Calculated properties

ordered In$_{0.8}$Ga$_{0.2}$P$_{0.8}$As$_{0.2}$ (I-4m2) by PET-OMat-S (machine-learned potential) → shear modulus (Hill average) 32.43 GPa, Young's modulus (Hill average) 82.11 GPa, elastic constant C11 107.8 GPa, elastic constant C12 22.71 GPa, elastic constant C13 44.26 GPa, elastic constant C33 88.29 GPa
Ca$_{2}$H$_{2}$BrI (P4mm), on the lattice of Sr2H2BrI by hybrid DFT (HSE06) → calculated smallest direct gap 4.532 eV